First-principles data

Task: estimate the r²SCAN result for tetragonal V₄O₅ (space group No. 87) (with the lattice vectors of Ti₄O₅).
Answer: mean nearest-neighbor separation 2.029 Å and ⟨d⟩ from the V site to its 6 NNs 2.067 Å

Task: estimate the HSE06 result for cubic SiC₂N₄ (space group No. 224) (+3.6% (111) biaxial strain, out-of-plane dimension fixed).
Answer: mean nearest-neighbor separation 1.288 Å, distance from carbon to the closest atom in its first coordination shell 1.214 Å and largest C–ligand distance in the first coordination shell 1.217 Å

Q: What does GGA-PBEsol give for tetragonal ordered In₀.₈Ga₀.₂Sb (space group No. 82) (+4.5% shear deformation between [001] and [100])?
A: The mean nearest-neighbor separation is 2.731 Å, the distance from indium to the closest atom in its first coordination shell is 2.800 Å and the largest In–ligand distance in the first coordination shell is 2.844 Å.

Q: What does GGA-PBEsol give for AlTe (space group Fm-3m) (on the lattice of InTe)?
A: The mean nearest-neighbor separation is 3.070 Å and the ⟨d⟩ from the Al site to its 6 NNs is 3.070 Å.

Task: estimate the GGA-PBEsol result for monoclinic La₄Rh₂Cu₃Au (space group No. 8) (+2% (001) biaxial strain, out-of-plane dimension fixed).
Answer: mean nearest-neighbor separation 2.726 Å, distance from lanthanum to the closest atom in its first coordination shell 2.880 Å and largest La–ligand distance in the first coordination shell 3.402 Å

Task: estimate the GGA-PBEsol result for CeAuGe (space group P63mc) (-2.4% biaxial strain in the (11-20) plane, other dimensions held).
Answer: mean nearest-neighbor separation 2.690 Å, distance from gold to the closest atom in its first coordination shell 2.520 Å and largest Au–ligand distance in the first coordination shell 2.540 Å

Q: What does r²SCAN give for Ti2VNi3 (space group R-3m) (on the lattice of Zr2VNi3)?
A: The mean nearest-neighbor separation is 2.569 Å and the ⟨d⟩ from the Ti site to its 16 NNs is 2.950 Å.

Q: What does GGA-PBEsol give for monoclinic LaCN₂Cl (space group No. 11) (-3.6% (001) biaxial strain, out-of-plane dimension fixed)?
A: The mean nearest-neighbor separation is 1.810 Å, the distance from chlorine to the closest atom in its first coordination shell is 2.942 Å and the largest Cl–ligand distance in the first coordination shell is 3.440 Å.